According to HSE06-D3(BJ)//r2SCAN+rVV10 with a CCSD(T) cluster correction, the reaction O-H* + BCl3 → O-BCl2* + HCl (first ligand exchange) on OH/H-terminated Si(100)-(2×1) (one of each per dimer, all OH on the same side of the dimer row) (1.18 nm² cell) (remark: r2SCAN+rVV10 missed its lab check on barriers) has an activation energy from the adsorbed state of 1.15 eV, a ΔE_TS (vs. separated reactants) of 0.05 eV, an activation barrier for the reverse reaction, starting from the adsorbed products of 1.05 eV and an effective activation barrier E_eff (maximum height of any state above any preceding state, desorption included) of 1.15 eV.
According to r2SCAN+rVV10, the reaction O-AlEt2* + NH2 → O-AlEt(CH2CH2)* + NH3 (hydrogen abstraction by a radical; following O-H* + AlEt3 → O-AlEt2* + C2H6; the grafted Al is bonded to one O and one OH of the surface) on (101) surface of α-cristobalite SiO₂ with 4.9 Q³ silanols per nm² (1.63 nm² cell) (remark: not checked against measurements; depends by tenths of an eV on whether the radical is hydrogen-bonded; depends on whether the radical takes a hydrogen bond) has an activation energy from the adsorbed state of 0.22 eV, a ΔE_TS (vs. separated reactants) of -0.37 eV, an activation barrier for the reverse reaction, starting from the adsorbed products of 0.94 eV and an effective activation barrier E_eff (maximum height of any state above any preceding state, desorption included) of 0.75 eV.